Simulation summary

Experimentally, unstrained SnS2 (P-3m1) has a static permittivity of 6.2 (along c, infrared reflectivity). According to PBE+D3(BJ), 2H-SnS$_2$ in P$\bar{3}$m1, No. 164 (-2.4% (0001) biaxial strain, out-of-plane dimension fixed) has a static relative permittivity of 14.8.